Task: estimate the HSE06 on r²SCAN geometries result for an O atom (neighbours Ga at 1.85 Å (which has 3 O), In at 2.10 Å (5 O), In at 2.14 Å (5 O); 2.1 Å from the defect) at an O vacancy (charge +1; the missing O was bonded to 3 In and 1 Ga; nearest metals Ga at 1.5 Å, In at 1.9 Å, In at 2.3 Å, In at 2.9 Å and Ga at 3.7 Å) in In-Ga-Zn oxide (amorphous, 3:2:1 metal atomic ratio) (remark: a learned potential made the glass; this form is never the stable one in HSE06).
Answer: net s spin on the atom (in its PAW sphere) 0.006 electrons and net p spin on the atom (in its PAW sphere) 0.050 electrons

Task: estimate the ωB97M-V//ωB97X-D3(BJ) result for the splitting of C2F5Br⁺ in vacuum into neutral CF2Br and the CF3 cation (parent molecule: bromopentafluoroethane) (remark: not checked against measurements).
Answer: dissociation energy at 0 K 1.68 eV

Q: What does ωB97M-V//ωB97X-D3(BJ) give for the gas-phase dissociative ionization e⁻ + guan → CH3CHNC(N(CH3)2)NCH(CH3)2 + CH3⁺ + 2 e⁻ (parent molecule: the neutral radical of the N,N'-diisopropyl-2-dimethylamidoguanidinato ligand) (remark: not checked against measurements)?
A: The thermochemical threshold energy at 0 K is 10.64 eV.

Task: estimate the transition-state theory on r²SCAN+rVV10 result for the reaction C6H5FN* + H* → FC6H4NH2 at a full inhibitor layer of FC6H4NH2 (bound by FC6H4NH2 + OH* → C6H5NF* + H2O; 3.6 per nm²) on a-Al2O3 with a surface OH coverage of 7.2 per nm² (1.11 nm² cell) (remark: this method missed its lab check on layers' densities and losses; one patch of a glass that a learned potential made; the slab has a lower form).
Answer: Arrhenius activation energy of the forward reaction (250 °C) 0.73 eV, log10 of the prefactor of the forward reaction in s⁻¹ (250 °C) 12.8, log10 of the rate constant of the forward reaction in s⁻¹ (250 °C) 5.8, log10 of the reverse rate constant in s⁻¹ (250 °C) 7.6, Arrhenius activation energy of desorption of the gaseous product (250 °C) 1.03 eV and log10 of the prefactor of desorption of the gaseous product in s⁻¹ (250 °C) 18.4

Q: What does rev-vdW-DF2 give for the reaction SiF2N(CH3)2* → N(CH3)2* + SiF2* on Ni/Si-terminated NiSi(111) (remark: this method missed its lab check)?
A: The activation barrier from the adsorbed reactant is 0.85 eV.

Q: What does r²SCAN+rVV10//rev-vdW-DF2 give for the reaction MoN* → Mo* + N* on Mo(111) (remark: the same calculation in rev-vdW-DF2 missed its lab check)?
A: The activation barrier from the adsorbed reactant is 0.87 eV.

Task: estimate the RPBE//r²SCAN+rVV10 result for the reaction Hf* + 4 F* + 2 CH3OH(g) → Hf vacancy + HfF2(OCH3)2(g) + 2 HF(g) at a top Hf atom (originally bonded to already come out onto the surface, 6.3 Å from its site, and has 6 F) on fluorinated (-111) surface of monoclinic HfO2 with 18.3 F atoms per nm² (in a rebuilt form of the surface, 1.31 nm² cell) (remark: r2SCAN+rVV10 missed its lab check on which materials etch; the surface has many rebuilt forms, and lower ones may exist; the surface is metastable, as it has a lower form).
Answer: overall reaction energy per atom removed 1.95 eV

Q: What does transition-state theory on r²SCAN+rVV10 give for the reaction TiCl4 → TiCl3* + Cl* at a full inhibitor layer of acetylacetone (enol) (bound by Hacac → C5H7O2* + ½ H2; 3.4 per nm²), less one molecule per cell, on bare TiN(100) (1.78 nm² cell, gas at 10 Pa) (remark: not checked against measurements; from a constrained structure, not a true saddle; the rate leaves out the wait in a deeper state, so may be far too fast; the top may be a constrained point on the way into the layer; with estimated vibrations)?
A: The log10 of the reverse rate constant in s⁻¹ (250 °C) is -9.7 and the log10 of the reaction probability per collision (250 °C) is 0.0.